Simulation summary

With MACE-MPA-0 (machine-learned potential), we obtain for In<sub>5</sub>GaP<sub>4</sub>Sb<sub>2</sub> [Cm, #8] a B<sub>0</sub> of 55 GPa. With PET-OMAD-S (machine-learned potential), we obtain for MgZnPb<sub>4</sub>Sn<sub>4</sub>Te<sub>10</sub> [Pm, #6] a B<sub>0</sub> of 42 GPa.